Computed values

* HfO2 (amorphous, initially bare) after HF adsorption to a surface coverage of 7.5 per square nanometer, lateral cell area of 1.20 nm²: r²SCAN+rVV10 (remark: a rebuilt layer, which a real surface needn't reach; one patch of a glass that a learned potential made) mean Bader charge (added H bonded to 1 O) 0.64 e, mean H-O bond length (added H bonded to 1 O) 0.976 Å
* SiHI* → SiH* + I* step on ruthenium/silicon-terminated CsCl-type RuSi(110): rev-vdW-DF2 (remark: the saddle is mainly another motion than the bond's breaking) Si-I distance in the transition state (breaking bond) 2.63 Å, magnitude of the transition state's imaginary frequency (rigid slab) 21 cm-1, net Bader charge on the adsorbate in the transition state 0.18 e, zero-point correction to the forward barrier -0.01 eV
* bare TiN(100), ordered monolayer of the phosphonic acid C8H19O3P (R-PO(OH)2 → RPO3* + H2, R = octyl), 3.2 molecules per nm², 2 per cell: optB88-vdW on rev-vdW-DF2 geometries (remark: not checked against measurements) reaction energy per molecule (from the uncoated surface and the gas, negative if favourable) -4.10 eV
* pristine Cu(111), reaction [C6H4N3]* + Hf(NMe2)4 → NMe2* + [C6H4N3]Hf(NMe2)3* (Hf(NMe2)4 = tetrakis(dimethylamido)hafnium) at a full inhibitor layer of benzotriazole (bound by benzotriazole → C6H4N3* + ½ H2; 4.7 per nm²), surface cell area 1.48 nm², p = 10 Pa: transition-state theory on r²SCAN+rVV10 (remark: not checked against measurements; a structure isn't fully relaxed; from a constrained structure, not a true saddle; with estimated vibrations) log10 of the prefactor of the reaction from the adsorbed state in s⁻¹ (250 °C) 9.9, log10 of the rate constant of the reaction from the adsorbed state in s⁻¹ (250 °C) -40.4
* reaction [Ga(H2O)6]³⁺ + C2H2O2S²⁻ ⇌ [Ga(C2H2O2S)(H2O)4]⁺ + 2 H2O in aqueous solution, ligand, in any protonation state: thioglycolate: r²SCAN-D4/SMD//B3LYP-D4 with 12 explicit outer waters (remark: the same calculation in ωB97M-V/SMD missed its lab check; the method's mean absolute error on like measurements is 1.9 log units) log10 of the binding constant at 25 °C 14.2
* 4H-SiC (P63mc), diffusion of silicon-site phosphorus via silicon vacancies, path: the lowest for long-range travel within one plane, charge +1: HSE06 (remark: a change of spin could lower the barrier; not checked against measurements) migration barrier 6.28 eV
* interstitial hydrogen in amorphous indium zinc oxide (In:Zn = 1:5), structure 1, 150 atoms per cell: r2SCAN (remark: a learned potential made the glass; not checked against measurements) mean energy over all O sites, relative to the most stable form found (charge +1) 0.77 eV, standard deviation of the energy over all O sites (charge +1) 0.34 eV
* amorphous In-Ga-Zn oxide (In:Ga:Zn = 3:1:1), O atom (of a hydroxyl; neighbours Zn at 1.97 Å (which has 4 O), In at 2.20 Å (6 O); H at 0.988 Å; 0.99 Å from the defect) at interstitial H (charge +1; as a hydroxyl; nearest metals Zn at 2.4 Å, In at 2.6 Å, Ga at 2.7 Å, In at 3.1 Å and In at 3.1 Å), 1 eV broadening, energy scale calibrated to ZnO's measured peak: r²SCAN with half a core hole (remark: not checked against measurements; a learned potential made the glass) peak cross-section of the O K-edge absorption (1st of 3 peaks) 0.74 Mb, peak cross-section of the O K-edge absorption (2nd of 3 peaks) 1.17 Mb, peak cross-section of the O K-edge absorption (3rd of 3 peaks) 1.35 Mb
* wurtzite ZnO with 25% Be on the cation sublattice, (0001) film, biaxial strain ε = +2%, one quasi-random cation arrangement in a Zn36Be12O48 cell: PBEsol (remark: not checked against measurements) electromechanical coupling kt² 9.3 %
* the aqueous cleavage of the Si-N bond of Si(NH2)2F-NHSiH3 (a cluster model of silicon nitride) by water, 4 further explicit waters, in pure water, associative path: ωB97M-V/SMD//B3LYP-D4 (remark: this method missed its lab check) Gibbs energy of the reactant complex relative to the separated reactants (25 °C) 19.6 kJ/mol, Gibbs energy of the first transition state relative to the separated reactants (Si-O forms, 25 °C) 38.5 kJ/mol, Gibbs energy of the first intermediate relative to the separated reactants (adduct, 25 °C) 33.2 kJ/mol, Gibbs energy of the second intermediate relative to the separated reactants (adduct, 25 °C) 59.3 kJ/mol, Gibbs energy of the third intermediate relative to the separated reactants (adduct, 25 °C) -22.6 kJ/mol, Gibbs energy of the fourth transition state relative to the separated reactants (H transfer, 25 °C) 34.7 kJ/mol
* 2H-WS2 (P63/mmc), interstitial hydrogen atom, 2H structure, lattice constants fixed to experiment, defect charge +1, point group D_3h: HSE06 mean distance from H to 3 W neighbours (for the defect's H) 1.851 Å
* TaN(100) (cubic, clean, distorted), Al atom (bonded to 3 C, and to N of the surface) of intact adsorbed AlMe3, surface coverage 0.65 nm⁻²: r²SCAN+rVV10 (remark: the thin slab distorts; the surface is metastable, as it has a lower form) shortest bond length Al-C 1.97 Å, longest bond length Al-C 2.04 Å, bond length Al-N (to the surface) 1.91 Å, height above the adsorbate-free surface's top heavy atom 1.4 Å
* Si–Ge bond oxidation reaction between Si(GeH3)(OH)2-GeH3 (cluster representation of SiGe) and the aqueous H2O2/HCl system, +3 explicit H2O, [preassociated etchant] = 1 M, stepwise oxidation: PBE0-D3(BJ)/SMD//B3LYP-D4 (remark: this method missed its lab check; the change with temperature is unreliable; ωB97M-V's barriers for Ge and SiGe are far above those from measured etch rates) log10 of the Eyring rate per bond in s⁻¹ (80 °C, 1 mol/L of preassociated etchant) -0.4
* clean NiSi(010) (Pnma setting, b the shortest axis), C atom (in C3H10AlN; bonded to 3 H and N; one of 3 alike) of reacted AlH3(NMe3) (split into C3H11AlN (on Ni and Si) and H (on Si)), surface coverage 0.89 nm⁻²: RPBE ΔSCF on r²SCAN+rVV10 geometries (remark: its lab check passed, but had no case like this; the thin slab distorts; the surface is metastable, as it has a lower form; other products may be lower; the hole is probably overscreened in this small cell) core-level C 1s binding energy (from the Fermi level, calibrated to one measured line) 286.93 eV
* amorphous oxide with a metal composition of In:Ga:Zn = 3:1:2, Zn atom (neighbours O at 1.84, 1.93 and 1.96 Å; nearest metal In at 2.84 Å; 2.28 Å from the defect) at an O vacancy (charge +2; the missing O was bonded to 1 In, 1 Ga and 2 Zn; nearest metals Zn at 2.3 Å, In at 2.7 Å, Zn at 2.7 Å, Ga at 2.9 Å and Ga at 3.3 Å): r2SCAN (remark: not checked against measurements; a learned potential made the glass; without the cell's charged background, about 0.2 eV higher per unit of positive charge; with the core hole its sign may differ) initial-state Zn 1s binding-energy shift (relative to its element's mean in the defect-free film) 0.68 eV, initial-state Zn 1s binding-energy shift (relative to the same atom without the defect) 0.64 eV
* amorphous organosilicate dielectric (SiCOH) with a CH2 bridge fraction of 0.25 (model composition Si32C16O48H32), reaction Si-O + HF → Si-F + H-O of one molecule with one Si-O bond, at a typical Si–O–Si linkage of 128°, breaking bond 1.63 Å, target Si bonded to 4 O, leaving O to 2 Si: transition-state theory on r²SCAN+rVV10 (remark: not checked against measurements; the glass is a bond-switching model; may be several orders of magnitude too high; no tunnelling or back reaction) log10 of the rate constant in s⁻¹ (once the molecule is beside the bond, 25 °C) -13.1, log10 of the rate per bond in s⁻¹ (in equilibrium with the gas at 1 bar, 25 °C) -13.5
* atomic Cl adsorbed on bare Ti(0001), coverage 0.84 per nm²: RPBE (remark: the same calculation in r2SCAN+rVV10 missed its lab check; the slab's magnetism is unchecked) adsorption energy (negative if bound) -4.62 eV, adsorption energy (against half a free Cl2 molecule) -3.32 eV
* amorphous In-Zn oxide (In:Zn = 1:3), Zn atom (bonded to 4 O; 2.46 Å from the defect) at an O vacancy (charge 0; the missing O was bonded to 1 In and 3 Zn; nearest metals Zn at 1.4 Å, Zn at 1.8 Å, In at 2.0 Å, Zn at 2.5 Å and Zn at 3.1 Å): r2SCAN (remark: such values missed their lab check; a learned potential made the glass; the structure isn't a minimum in HSE06; the sign means little, as η is near 1) quadrupole coupling C_Q of ⁶⁷Zn 15.0 MHz, field-gradient asymmetry η 0.97
* amorphous Al2O3 with 7.2 OH per 100 Å² of surface, reaction O-H* + MoCl5 → O-MoCl4* + HCl at a full inhibitor layer of benzenethiol (bound by PhSH + OH* → C6H5S* + H2O; 2.7 per nm²), surface cell area 1.11 nm², p = 10 Pa: transition-state theory on rev-vdW-DF2//r²SCAN+rVV10 (remark: not checked against measurements; from a constrained structure, not a true saddle; one patch of a glass that a learned potential made; the slab has a lower form; with estimated vibrations) log10 of the rate constant of the reaction from the adsorbed state in s⁻¹ (400 °C) 0.3
* lanthanum and tungsten co-doped HfO2, monoclinic P21/c polymorph, 12.5% and 6.25% of cation sites respectively, no applied stress, one SQS realization with cell contents Hf26La4W2O64: HSE06 (remark: not checked against measurements; the monoclinic phase is strongly distorted) computed band gap (counting any defect levels) 4.32 eV
* amorphous oxide with a metal composition of In:Ga:Zn = 1:3:6, Ga atom (bonded to 4 O; 3.18 Å from the defect) at an O vacancy (charge 0; the missing O was bonded to 1 In, 2 Ga and 1 Zn; nearest metals Ga at 1.6 Å, Ga at 1.7 Å, Zn at 1.8 Å, In at 2.8 Å and Ga at 3.2 Å): r2SCAN (remark: not checked against measurements; a learned potential made the glass; with the core hole its sign may differ) initial-state Ga 1s binding-energy shift (relative to its element's mean in the defect-free film) 0.21 eV, initial-state Ga 1s binding-energy shift (relative to the same atom without the defect) 0.00 eV
* pristine Mo(110), reaction [O]* + Ru(tmm)(CO)3 → [O]Ru(tmm)(CO)2* + CO (Ru(tmm)(CO)3 = tricarbonyl(trimethylenemethane)ruthenium) at a full inhibitor layer of acetic acid (bound by AcOH → C2H3O* + O* + ½ H2; 3.9 per nm²), surface cell area 1.54 nm², p = 10 Pa: transition-state theory on optB88-vdW//r²SCAN+rVV10 (remark: not checked against measurements; from a constrained structure, not a true saddle; the separated products may be too high; the top may be a constrained point on the way into the layer; with estimated vibrations) log10 of the net rate per site in s⁻¹, ignoring competing reactions (150 °C) -12.3, log10 of the net rate per site in s⁻¹, ignoring competing reactions (250 °C) -10.5, log10 of the net rate per site in s⁻¹, ignoring competing reactions (350 °C) -9.2
* gaseous Cr(PF3)3⁻, sextet, anion of: tris(trifluorophosphine)chromium: ωB97M-V//ωB97X-D3(BJ) (remark: a ground state's spin is unsure) electronic energy of the doublet relative to the sextet 0.03 eV, electronic energy of the quartet relative to the sextet 0.17 eV
* adsorbed WCl5 on CH3-terminated amorphous SiO2, with 4.1 CH3 per nm² bonded to surface Si, molecular adsorption, coverage 0.69 nm⁻²: r²SCAN+rVV10 (remark: one small patch, and a learned potential made the glass) net Bader charge on the adsorbate -0.05 e, vacuum level shift on adsorption 0.65 eV, magnitude of the adsorbate's Hirshfeld spin moment 0.98 μB